First-principles data

Task: estimate the transition-state theory on optB88-vdW//r2SCAN+rVV10 result for the reaction O-H* + MoO2Br2 → O-MoOBr2(OH)* on non-crystalline Al$_{2}$O$_{3}$ with 7.2 surface OH groups per square nanometer (1.11 nm² supercell, gas pressure 10 Pa) (remark: r2SCAN+rVV10 missed its lab check on sticking probabilities; includes a surface proton's move; one patch of a glass that a learned potential made; the slab has a lower form; with estimated vibrations).
Answer: log10(k/s⁻¹) from the adsorbed state at 250 °C 5.5

Q: What does transition-state theory on optB88-vdW//r2SCAN+rVV10 give for the reaction [C4H12NSi]* + Ru(tmm)(CO)3 → [C4H12NSi]Ru(tmm)(CO)2* + CO (Ru(tmm)(CO)3 = tricarbonyl(trimethylenemethane)ruthenium) at a full inhibitor layer of bis(dimethylamino)dimethylsilane (bound by SiMe2(NMe2)2 + H* → SiC4H12N* + C2H7N; 2.0 per nm²), less one molecule per cell, on β-Si$_{3}$N$_{4}$(0001) surface terminated with 6.0 OH nm⁻² and 6.0 NH nm⁻² (1.50 nm² supercell, gas pressure 10 Pa) (remark: not checked against measurements; an unconfirmed saddle; the slab has a lower form; with estimated vibrations)?
A: The log10(k/s⁻¹) from the adsorbed state at 250 °C is -10.6.

Task: estimate the transition-state theory on optB88-vdW//r2SCAN+rVV10 result for the reaction O-H* + HfCp(NMe2)3 → O-Hf(C5H5)(NMe2)2* + HNMe2 (HfCp(NMe2)3 = (cyclopentadienyl)tris(dimethylamido)hafnium) at a full inhibitor layer of butylphosphonic acid (bound by BuPO3H2 + OH* → PC4H10O3* + H2O; 3.4 per nm²) on non-crystalline SiO$_{2}$ with 4.1 surface OH groups per square nanometer (1.45 nm² supercell, gas pressure 10 Pa) (remark: not checked against measurements; from a constrained structure, not a true saddle; one patch of a glass that a learned potential made; the slab has a lower form; the true top may be higher; with estimated vibrations).
Answer: log10(k/s⁻¹) from the adsorbed state at 250 °C -13.3

Q: What does transition-state theory on optB88-vdW//r2SCAN+rVV10 give for the reaction [C2H5S]* + Hf(NMe2)4 → NMe2* + [C2H5S]Hf(NMe2)3 (Hf(NMe2)4 = tetrakis(dimethylamido)hafnium) at a full inhibitor layer of ethanethiol (bound by EtSH + OH* → C2H5S* + H2O; 3.3 per nm²), less one molecule per cell, on amorphous HfO2 with 6.7 OH per nm² (1.19 nm² cell, gas at 10 Pa) (remark: not checked against measurements; an unconfirmed saddle; one patch of a glass that a learned potential made; with estimated vibrations)?
A: The log10(k/s⁻¹) from the adsorbed state at 250 °C is -0.3.

Task: estimate the transition-state theory on optB88-vdW//r2SCAN+rVV10 result for the reaction MoCl5 → MoCl5* (between the inhibitors) at a full inhibitor layer of ethanol (bound by EtOH → C2H5O* + ½ H2; 6.7 per nm²) on bare (110) face of tungsten (1.48 nm² supercell, gas pressure 10 Pa) (remark: not checked against measurements; each molecule is taken to wait as the bound ion; from a constrained structure, not a true saddle; the adsorbed precursor is ionized, so this holds only at about one per cell; the inhibitors move aside, over an unknown barrier; the top may be a constrained point on the way into the layer; with estimated vibrations).
Answer: log10(k/s⁻¹) from the adsorbed state at 400 °C -1.4